{"formula": "tetragonal SnAl4Pt", "sg": "P4/mmm, No. 123", "xc": "PET-OMat-S (machine-learned potential)", "shear modulus (VRH average) [GPa]": 14.74, "polycrystalline Young's modulus (Hill) [GPa]": 41.58, "elastic constant C11 [GPa]": 120.0, "elastic constant C12 [GPa]": 55.46, "elastic constant C13 [GPa]": 64.75, "elastic constant C33 [GPa]": 91.81}